Crystal, Symmetry, Method, Result
Sc₁₀Si₃Sb₃, "P-62m, no. 189", r²SCAN, interband imaginary permittivity ε″ at 3 eV 12; interband imaginary permittivity ε″ at 5 eV 10
YAuSi₃, "P2/m, no. 10", r²SCAN, interband imaginary permittivity ε″ at 0.5 eV 48; interband imaginary permittivity ε″ at 0.75 eV 32; interband imaginary permittivity ε″ at 1 eV 27; interband imaginary permittivity ε″ at 1.25 eV 24; interband imaginary permittivity ε″ at 1.5 eV 22; interband imaginary permittivity ε″ at 2 eV 22
HfNiRhPt, "Pmmm, no. 47", r²SCAN, interband imaginary permittivity ε″ at 0.5 eV 13; interband imaginary permittivity ε″ at 0.75 eV 20; interband imaginary permittivity ε″ at 1 eV 22; interband imaginary permittivity ε″ at 1.25 eV 23; interband imaginary permittivity ε″ at 1.5 eV 18; interband imaginary permittivity ε″ at 2 eV 24
Au3Ga, Cmcm, r²SCAN, interband imaginary permittivity ε″ at 0.5 eV 76; interband imaginary permittivity ε″ at 0.75 eV 71; interband imaginary permittivity ε″ at 1 eV 58; interband imaginary permittivity ε″ at 1.25 eV 35; interband imaginary permittivity ε″ at 1.5 eV 28; interband imaginary permittivity ε″ at 2 eV 18
Sc₆Rh₅Cu, "Immm, no. 71", r²SCAN, interband imaginary permittivity ε″ at 0.5 eV 125; interband imaginary permittivity ε″ at 0.75 eV 51; interband imaginary permittivity ε″ at 1 eV 30; interband imaginary permittivity ε″ at 1.25 eV 19; interband imaginary permittivity ε″ at 1.5 eV 14; interband imaginary permittivity ε″ at 2 eV 9.6
La₂MgNi₄Sb₃, "P-4m2, no. 115", r²SCAN, interband imaginary permittivity ε″ at 0.5 eV 60; interband imaginary permittivity ε″ at 0.75 eV 29; interband imaginary permittivity ε″ at 1 eV 21; interband imaginary permittivity ε″ at 1.25 eV 16; interband imaginary permittivity ε″ at 1.5 eV 13; interband imaginary permittivity ε″ at 2 eV 15
LuCu₆O₈Br, "Fm-3m, no. 225", r²SCAN, interband imaginary permittivity ε″ at 0.5 eV 14; interband imaginary permittivity ε″ at 0.75 eV 11; interband imaginary permittivity ε″ at 1 eV 6.3; interband imaginary permittivity ε″ at 1.25 eV 3.9; interband imaginary permittivity ε″ at 1.5 eV 5.4; interband imaginary permittivity ε″ at 2 eV 6.4
La8GeBi3Te4, R-3m, r²SCAN+rVV10, interband imaginary permittivity ε″ at 3 eV 9.0; interband imaginary permittivity ε″ at 5 eV 9.8
Sr3Pd3In8, Immm, r²SCAN, interband imaginary permittivity ε″ at 3 eV 12; interband imaginary permittivity ε″ at 5 eV 4.9
Ti₈C₃O₃N, "R-3m, no. 166", r²SCAN, interband imaginary permittivity ε″ at 3 eV 6.1; interband imaginary permittivity ε″ at 5 eV 7.1
BaSrAu₂In₂, "P-3m1, no. 164", r²SCAN, interband imaginary permittivity ε″ at 0.5 eV 24; interband imaginary permittivity ε″ at 0.75 eV 31; interband imaginary permittivity ε″ at 1 eV 21; interband imaginary permittivity ε″ at 1.25 eV 22; interband imaginary permittivity ε″ at 1.5 eV 20; interband imaginary permittivity ε″ at 2 eV 12
BaAu₁₀In₂, "Fmmm, no. 69", r²SCAN, interband imaginary permittivity ε″ at 0.5 eV 76; interband imaginary permittivity ε″ at 0.75 eV 68; interband imaginary permittivity ε″ at 1 eV 61; interband imaginary permittivity ε″ at 1.25 eV 49; interband imaginary permittivity ε″ at 1.5 eV 32; interband imaginary permittivity ε″ at 2 eV 17
Sn3Te2S, Immm, r²SCAN+rVV10, interband imaginary permittivity ε″ at 3 eV 16; interband imaginary permittivity ε″ at 5 eV 3.1
CaPd₄In₂Al, "R-3m, no. 166", r²SCAN, interband imaginary permittivity ε″ at 0.5 eV 73; interband imaginary permittivity ε″ at 0.75 eV 22; interband imaginary permittivity ε″ at 1 eV 13; interband imaginary permittivity ε″ at 1.25 eV 12; interband imaginary permittivity ε″ at 1.5 eV 11; interband imaginary permittivity ε″ at 2 eV 8.3
Mg3In3Sn2, Pmmm, r²SCAN, interband imaginary permittivity ε″ at 0.5 eV 112; interband imaginary permittivity ε″ at 0.75 eV 77; interband imaginary permittivity ε″ at 1 eV 64; interband imaginary permittivity ε″ at 1.25 eV 40; interband imaginary permittivity ε″ at 1.5 eV 42; interband imaginary permittivity ε″ at 2 eV 22
HfCu₄Al₈, "I4/mmm, no. 139", r²SCAN, interband imaginary permittivity ε″ at 0.5 eV 105; interband imaginary permittivity ε″ at 0.75 eV 82; interband imaginary permittivity ε″ at 1 eV 59; interband imaginary permittivity ε″ at 1.25 eV 50; interband imaginary permittivity ε″ at 1.5 eV 39; interband imaginary permittivity ε″ at 2 eV 29